Computed values

diffusion of the pair of substitutional P and a vacancy on Ni sites along the (110) twin boundary in MnP-type NiSi; RPBE (remark: not checked against measurements; the defect's lowest form includes an antisite, and might come apart); segregation energy relative to the same defect in bulk NiSi (negative = favourable) -0.77 eV